DFT results

DFT (PBEsol) run on Ca2RuNiGe2 (P-4m2), Fe substituting for Ru, 1 in 4 finished: ΔE_sub = 0.44 eV
HSE06 hybrid DFT run on monoclinic Tl2ZrCl4Br2 (C2/m) finished: calculated direct band gap = 4.297 eV, hole effective mass mh* harmonically averaged over directions = 1.577 m₀
r2SCAN meta-GGA run on rhombohedral LiNiH3 (R-3m) finished: volume = 6.6 Å³ per atom
r²SCAN+rVV10 run on Ba2NiCu (R3m) finished: volume = 33.3 Å³ per atom
Stillinger-Weber (force field) run on rhombohedral Cd4ZnSe2Te3 (R3m) finished: wavenumber of the lowest-lying optical phonon at the Brillouin zone centre (negative if imaginary) = 33.59 cm-1
HSE06 hybrid DFT run on tetragonal TiTa2 (I4/mmm) finished: DOS within ~0.4 eV of EF = 1.330 states/eV per atom
r2SCAN meta-GGA run on Ca2Ag6Zn (P-3m1), (10-10) surface, 10.1 Å film finished: calculated band gap = 0.00 eV
LAK run on monoclinic WMo3Se2Te6 (Cm), neutral Mo_Te defect (site 5 of 6), pure-element reservoirs, 24-atom supercell (remark: doubtful: it includes the strain energy of another functional's geometry) finished: formation energy = 3.70 eV
HSE06 hybrid DFT run on hexagonal Sr4OCl6 (P63mc), neutral He_i defect, 44-site supercell finished: largest displacement of a host atom = 0.043 angstrom
HISS run on chalcopyrite AgAlS2, W_Ag defect, 1 in every 8 substituted finished: calculated energy separation between the highest filled and lowest empty states = 0.947 eV, total spin moment ms of the cell = 5 μ_B, largest atomic spin magnetic moment = 2.908 μ_B
r2SCAN meta-GGA run on cubic Ta3W5 (Im-3m), vanadium substitutional on Ta, 1 in every 12 substituted finished: DOS within ~0.4 eV of EF = 0.548 states/eV per atom
DFT (PBEsol) run on tetragonal Ba4Mg3Ag (P4/mmm) finished: second-order elastic constant C33 = 27.04 GPa, second-order elastic constant C44 = 16.29 GPa, Poisson's ratio νH in the Hill approximation = 0.251, polycrystalline longitudinal elastic wave velocity vl = 2.948 km/s, aggregate shear-wave velocity VS = 1.699 km/s, Debye characteristic temperature from elastic data = 168.1 K
DFT (PBEsol) run on orthorhombic BaMgH4 (Cmcm), (110)-oriented surface, film thickness 3.9 Å finished: IP = 4.66 eV
HSE06 hybrid DFT run on trigonal CoCuSnBi (P3m1), (11-20)-oriented surface, film thickness 6.1 Å (remark: doubtful: it includes the strain energy of another functional's geometry) finished: surface formation energy = 1.04 J/m^2
vdW-DF run on MgScNi4 (F-43m), neutral Ni vacancy, 24-atom cell finished: DOS within ~0.4 eV of EF = 0.876 states/eV per atom
HSE06 hybrid DFT run on CoPd, (10-10) thin film, approx. thickness: 9 Å, orientation: {211} (parent cubic basis), substitution: Cu for outermost Pd finished: magnetic moment = 1.13 Bohr magnetons per atom
vdW-DF3-opt1 run on Rb2PdF3Cl (Amm2) finished: calculated band gap = 1.66 eV
PBEsol+D3(BJ) run on SrAl2As2 (P63/mmc), (11-20) surface, 8.0 Å film (remark: doubtful: it includes the strain energy of another functional's geometry) finished: surface formation energy = 1.11 J/m^2
DFT (PBEsol) run on HfTiNbSn (P4mm) finished: volume = 19.0 Å³ per atom
r2SCAN meta-GGA run on ScZr2Fe, (001) thin film, roughly 8 angstroms thick, using the ordered phase's crystallographic axes, outermost iron atoms replaced by cobalt finished: DOS within ~0.2 eV of EF = 0.914 states/eV per atom, spin polarization near EF = 9.00 %, largest atomic spin magnetic moment = 1.232 μ_B
DFT (PBEsol) run on tetragonal CoNi2Zn (I4/mmm), Pt_Co defect, 1 in every 8 substituted finished: ΔE_sub = -0.50 eV
DFT (PBEsol) run on orthorhombic Ir2Ni5Ga (Fmmm) finished: wavenumber of the lowest-lying optical phonon at the Brillouin zone centre (negative if imaginary) = 112.4 cm-1
DFT-LDA run on AuIn2Sn2Sb (R-3m) (remark: doubtful) finished: DOS within ~0.4 eV of EF = 0.501 states/eV per atom
EAM (force field) run on tetragonal TiTa4W5 (P4/mmm), (110)-oriented surface, film thickness 4.5 Å finished: surface formation energy = 2.08 J/m^2